Compound & Space group & System & Functional & Result \\
\hline
ScInS2 & P63/mmc & - & DFT-HSE06 & calculated bandgap energy 0.94 eV \\
Ca2Ti3O8 & C2/m & - & DFT-r2SCAN & E_f -3.42 eV per atom \\
Ba2Ga6Sn9Sb2 & F-43m & - & DFT-HSE06 & calculated E_g^dir 0.94 eV \\
La3NTe & Cmcm & - & r2SCAN+rVV10 & volumetric mass density 6.99 g/cm3; energy above the lowest-energy combination of other phases 36 meV/atom; cohesive energy E_c 5.37 eV per atom; DOS at E_F 0.64 per eV per atom \\
AlVO(PO4) & C2/c & - & DFT-HSE06 & magnetic moment 0.00 μ_B/atom \\
BaZnAs4 & Fdd2 & - & a learned potential, on a structure that the potential relaxed and DFT didn't & MLIP-relaxed volume (no DFT relaxation) 24.34 Å3/atom; E_f (MLIP energy and geometry, not DFT-relaxed) -0.532 eV per atom; MLIP energy above competing phases (MLIP-relaxed structure, no DFT relaxation) 69 meV/atom \\
Cs2HfO3 & Cmcm & - & DFT-r2SCAN & static relative permittivity ε_r screening a point charge 11.8 \\
Nb2S & Cmcm & (001) face & r2SCAN+D4 & surface formation energy 1.72 J m-2 \\
calcite-type indium borate & R-3c & H at an interstitial site (H_i) & the study of a defect in DD-RSH-CAM (with r2SCAN's lattice and size correction) & interstitial H donor level below the CBM (DD-RSH-CAM) 0.93 eV; E_A − E_VBM of the defect (DD-RSH-CAM) 5.42 eV; deepest defect level from the nearest band edge (DD-RSH-CAM) 0.93 eV; DD-RSH-CAM formation energy of H_i⁺ at the VBM referenced to H2 gas -3.03 eV \\
Ba2BiSbO6 & C2/m & (011) surface & DFT-r2SCAN & surface formation energy 0.77 J m-2 \\
PbPa2O6 & P-31m & - & DFT-r2SCAN & r2SCAN-calculated ε_inf 4.57 \\
ordered In0.75Ga0.25Te & P63/mmc & - & r2SCAN+rVV10 & volumetric mass density 5.62 g/cm3; cohesive energy E_c 3.05 eV per atom \\